Calculated properties

DFT-r2SCAN run on Ba2Ge [Pnma] finished: average atomic basin volume of barium from Bader analysis = 33.0 Å^3, average atomic basin volume of germanium from Bader analysis = 51.0 Å^3
DFT-r2SCAN run on La3ZnGa2 [P4/mmm] finished: average atomic basin volume of lanthanum from Bader analysis = 25.1 Å^3, average atomic basin volume of zinc from Bader analysis = 27.0 Å^3, average atomic basin volume of gallium from Bader analysis = 29.2 Å^3
DFT-r2SCAN run on NiAuS2 [P63/mmc] finished: average atomic basin volume of nickel from Bader analysis = 9.4 Å^3, average atomic basin volume of gold from Bader analysis = 23.9 Å^3, average atomic basin volume of sulfur from Bader analysis = 18.5 Å^3
DFT-r2SCAN run on Hf2Co3Ni [R-3m] finished: average atomic basin volume of hafnium from Bader analysis = 13.7 Å^3, average atomic basin volume of cobalt from Bader analysis = 13.5 Å^3, average atomic basin volume of nickel from Bader analysis = 14.0 Å^3
DFT-r2SCAN run on Sr2ZnInO5 [Cmc21] finished: average atomic basin volume of strontium from Bader analysis = 15.6 Å^3, average atomic basin volume of zinc from Bader analysis = 9.8 Å^3, average atomic basin volume of indium from Bader analysis = 12.2 Å^3, average atomic basin volume of oxygen from Bader analysis = 13.8 Å^3
DFT-r2SCAN run on Eu3IrO7 [Cmcm] finished: average atomic basin volume of europium from Bader analysis = 15.1 Å^3, average atomic basin volume of iridium from Bader analysis = 11.2 Å^3, average atomic basin volume of oxygen from Bader analysis = 12.9 Å^3
r2SCAN+rVV10 run on Tl2USnSe4 [P2/m] finished: average atomic basin volume of thallium from Bader analysis = 31.2 Å^3, average atomic basin volume of uranium from Bader analysis = 21.4 Å^3, average atomic basin volume of tin from Bader analysis = 23.5 Å^3, average atomic basin volume of selenium from Bader analysis = 32.3 Å^3
r2SCAN+rVV10 run on SrCd2Br6·8H2O [P21212] finished: average atomic basin volume of strontium from Bader analysis = 16.8 Å^3, average atomic basin volume of cadmium from Bader analysis = 17.1 Å^3, average atomic basin volume of oxygen from Bader analysis = 17.1 Å^3, average atomic basin volume of hydrogen from Bader analysis = 2.0 Å^3, average atomic basin volume of bromine from Bader analysis = 35.2 Å^3
DFT-r2SCAN run on Nb2C [Pbcn] finished: average atomic basin volume of niobium from Bader analysis = 15.2 Å^3, average atomic basin volume of carbon from Bader analysis = 11.6 Å^3
DFT-r2SCAN run on ZrTi2Co9 [R-3m] finished: average atomic basin volume of zirconium from Bader analysis = 13.6 Å^3, average atomic basin volume of titanium from Bader analysis = 10.4 Å^3, average atomic basin volume of cobalt from Bader analysis = 12.9 Å^3
DFT-r2SCAN run on Ba2Ga(OH)7 [C2/c] finished: average atomic basin volume of barium from Bader analysis = 24.4 Å^3, average atomic basin volume of gallium from Bader analysis = 7.2 Å^3, average atomic basin volume of oxygen from Bader analysis = 16.1 Å^3, average atomic basin volume of hydrogen from Bader analysis = 2.5 Å^3
DFT-r2SCAN run on Ag5In6 [C2/m] finished: average atomic basin volume of silver from Bader analysis = 20.1 Å^3, average atomic basin volume of indium from Bader analysis = 23.0 Å^3
DFT-r2SCAN run on Sc2ZrCu9 [R-3m] finished: average atomic basin volume of scandium from Bader analysis = 11.3 Å^3, average atomic basin volume of zirconium from Bader analysis = 15.5 Å^3, average atomic basin volume of copper from Bader analysis = 14.6 Å^3
DFT-r2SCAN run on V4Ni15Cu [P4/mmm] finished: average atomic basin volume of vanadium from Bader analysis = 9.0 Å^3, average atomic basin volume of nickel from Bader analysis = 11.4 Å^3, average atomic basin volume of copper from Bader analysis = 10.8 Å^3
r2SCAN+U run on Li2NiMn3O8 [P4332] finished: average atomic basin volume of lithium from Bader analysis = 3.1 Å^3, average atomic basin volume of nickel from Bader analysis = 8.9 Å^3, average atomic basin volume of manganese from Bader analysis = 6.6 Å^3, average atomic basin volume of oxygen from Bader analysis = 12.7 Å^3
DFT-r2SCAN run on AuGeS [Pmn21] finished: average atomic basin volume of gold from Bader analysis = 21.6 Å^3, average atomic basin volume of germanium from Bader analysis = 16.7 Å^3, average atomic basin volume of sulfur from Bader analysis = 22.4 Å^3
r2SCAN+rVV10 run on Ag3ZrBr2Cl6 [C2/m] finished: average atomic basin volume of silver from Bader analysis = 18.8 Å^3, average atomic basin volume of zirconium from Bader analysis = 11.7 Å^3, average atomic basin volume of bromine from Bader analysis = 32.5 Å^3, average atomic basin volume of chlorine from Bader analysis = 27.9 Å^3
DFT-r2SCAN run on Ca2PdPt3Ge4 [P-4m2] finished: average atomic basin volume of calcium from Bader analysis = 13.7 Å^3, average atomic basin volume of palladium from Bader analysis = 19.9 Å^3, average atomic basin volume of platinum from Bader analysis = 24.8 Å^3, average atomic basin volume of germanium from Bader analysis = 16.5 Å^3
DFT-r2SCAN run on calcite-type AlBO3 finished: average atomic basin volume of aluminum from Bader analysis = 3.3 Å^3, average atomic basin volume of boron from Bader analysis = 1.4 Å^3, average atomic basin volume of oxygen from Bader analysis = 11.7 Å^3
DFT-r2SCAN run on NaSiON [Pca21] finished: average atomic basin volume of sodium from Bader analysis = 8.4 Å^3, average atomic basin volume of silicon from Bader analysis = 3.1 Å^3, average atomic basin volume of oxygen from Bader analysis = 19.0 Å^3, average atomic basin volume of nitrogen from Bader analysis = 15.6 Å^3
DFT-r2SCAN run on Y3CoNi3 [C2/m] finished: average atomic basin volume of yttrium from Bader analysis = 16.5 Å^3, average atomic basin volume of cobalt from Bader analysis = 18.3 Å^3, average atomic basin volume of nickel from Bader analysis = 21.7 Å^3
r2SCAN+rVV10 run on CdPtBr5 [C2/c] finished: average atomic basin volume of cadmium from Bader analysis = 18.7 Å^3, average atomic basin volume of platinum from Bader analysis = 17.7 Å^3, average atomic basin volume of bromine from Bader analysis = 31.8 Å^3
DFT-r2SCAN run on SrIr3Al2 [P6/mmm] finished: average atomic basin volume of strontium from Bader analysis = 17.1 Å^3, average atomic basin volume of iridium from Bader analysis = 25.8 Å^3, average atomic basin volume of aluminum from Bader analysis = 5.6 Å^3
DFT-r2SCAN run on Hf3Zr3NiBi2 [P-62m] finished: average atomic basin volume of hafnium from Bader analysis = 18.8 Å^3, average atomic basin volume of zirconium from Bader analysis = 18.2 Å^3, average atomic basin volume of nickel from Bader analysis = 21.4 Å^3, average atomic basin volume of bismuth from Bader analysis = 31.6 Å^3